Calculated properties

formula  system  theory  remark  result
tetragonal (P42/nmc) HfO2 with Lu on 6.25% of the cation sites and compensating vacancies on 1.56% of the O sites  clamped to the polar phase's (001) plane at +2% biaxial strain, in its own lowest orientation, one quasi-random Hf30Lu2O63 cell  GGA-PBEsol  the same calculation in r2SCAN+rVV10 missed its lab check; the tetragonal cell is distorted, and is tetragonal only on average  mean static permittivity (at fixed strain) 28.0; static permittivity normal to the film (at fixed strain, with its fourfold axis in the film's plane) 28.1; lowest principal static permittivity (at fixed strain) 17.8; middle principal static permittivity (at fixed strain) 27.7; highest principal static permittivity (at fixed strain) 38.4
polar orthorhombic (Pca21) HfO2 with La on 6.25% of the cation sites and compensating vacancies on 1.56% of the O sites, with the dopants filling adjacent cation planes in turn, normal to the polar phase's b axis  stress-free, Hf30La2O63 cell  r²SCAN+rVV10  -  mean static permittivity (at fixed strain) 22.5; static permittivity along the long axis a (at fixed strain) 20.0; static permittivity along b (at fixed strain) 23.7; static permittivity along the polar axis c (at fixed strain) 23.8
P21/c monoclinic HfO2 with cation-site Al (3.12%) and anion-site H (1.56%)  stress-free, one quasi-random Hf31AlO63H cell  r²SCAN  -  mean static permittivity (at fixed strain) 17.3; lowest principal static permittivity (at fixed strain) 14.3; middle principal static permittivity (at fixed strain) 18.0; highest principal static permittivity (at fixed strain) 19.5
vacancy-compensated P21/c ZrO2 with 12.5 cation% Al and 3.12% of the O sites empty (dopants filling adjacent cation layers in sequence, layer normal along c of the polar phase)  stress-free, Zr28Al4O62 cell  r²SCAN  the monoclinic phase is strongly distorted  mean static permittivity (at fixed strain) 19.3; lowest principal static permittivity (at fixed strain) 16.5; middle principal static permittivity (at fixed strain) 19.1; highest principal static permittivity (at fixed strain) 22.3